Simulation summary

crystal & system & method & remark & initial-state C 1s binding-energy shift caused by the defect (one atom 0.0 Å from the defect's centre) [eV] & initial-state C 1s binding-energy shift caused by the defect (mean over 3 atoms 1.6 Å from the defect's centre) [eV] & initial-state Si 2p binding-energy shift caused by the defect (mean over 3 atoms 2.8 Å from the defect's centre) [eV] & initial-state C 1s binding-energy shift caused by the defect (one atom 2.8 Å from the defect's centre) [eV] & initial-state Si 2p binding-energy shift caused by the defect (mean over 5 atoms 3.0 Å from the defect's centre) [eV] & initial-state Si 2p binding-energy shift caused by the defect (one atom 3.1 Å from the defect's centre) [eV] \\
\hline
atomistic model 4 of SiO2 on the basal planes of 4H-SiC & C dangling bond (backed by three C, a C on a Si site of the top layer) (charge 0; spin moment 1 μB; 1.1 Å into the 4H-SiC from the interface at the Si face (0001) of 4H-SiC; nearest its centre are C at 0.0 Å, C at 1.6 Å and C at 1.6 Å) in a stack & PBEsol on HSE06 geometries & atoms' shifts narrowly missed their lab check; one small model of the interface & 0.00 & 0.16 & 0.10 & 0.03 & 0.05 & 0.05 \\